Calculated properties

- a-In-Zn-O (cation ratio In:Zn = 1:3), O atom (bonded to 4 Zn at 1.95 to 2.09 Å), pristine, quenched model 7: r2SCAN with semicore states (remark: such values missed their lab check; a learned potential made the glass) quadrupole coupling C_Q of ¹⁷O 1.91 MHz